DFT results

Compound, Symmetry, Theory, Remark, Mixing energy relative to Cs2Cu2CrTe4 and Cs2Ag2CrTe4 in the C2/m structure [meV/atom]
CrAgCuCs2Te4, Cm, AM05, doubtful: it includes the strain energy of another functional's geometry, 9.961